Computed values

monoclinic Al2TaNbO8 (Cm); GGA-PBE (remark: doubtful: the cell and its end members may not have kept one structure); energy of mixing from AlTaO4 and AlNbO4 in the Cmc21 structure: 1.480 meV/atom